rev-vdW-DF2 gives the reaction chd* → cyclo[CH2CHCHCHCHCH]* + H* on Mo(110) precovered with 10.7 H per nm² (1.12 nm² cell, chd: 1,3-cyclohexadiene) (remark: this method missed its lab check on clean surfaces' barriers; any barrier to entering the layer is left out) an energy of the transition state relative to the gas-phase reactant of -2.13 eV.
RPBE//rev-vdW-DF2 predicts that the reaction RuCp2* → Ru(cyclo[CCHCHCHCH])(Cp)* + H* on Ru(0001) precovered with 1.3 (Cp) per nm² (1.59 nm² cell) (remark: any barrier to entering the layer is left out) has an energy of the transition state relative to the gas-phase reactant of 1.07 eV.